## ordered Ga0.25Al0.75P (space group P-43m), P-site Si, an ordered alloy
HSE06 results
shortest Si–Al bond length, q = +1: 2.45 Å
magnitude of the Si displacement from its lattice site for defect charge +1: 0.06 Å
shortest Si–Ga bond length, q = 0: 2.37 Å
magnitude of the Si displacement from its lattice site for defect charge 0: 0.10 Å